Calculated properties

* HfSnO4 (Cmmm, #65), superlattice with a 1 + 1 repeat: DFT-r2SCAN average distance d_avg from Hf to the 6 nearest atoms 2.075 Å
* Ca3HfZr2N6 (C2/m, #12): DFT-HSE06 average distance d_avg from Hf to the 6 nearest atoms 2.237 Å, average distance d_avg from Zr to the 6 nearest atoms 2.247 Å
* HfZrTaN3 (C2/c, #15): DFT-r2SCAN average distance d_avg from Hf to the 6 nearest atoms 2.234 Å, average distance d_avg from Zr to the 6 nearest atoms 2.271 Å